{"compound": "Al4PAs3", "space_group": "P3m1", "system": "(11-20) surface, 4.0 Å film", "method": "r²SCAN+rVV10", "ionization energy [eV]": 6.02}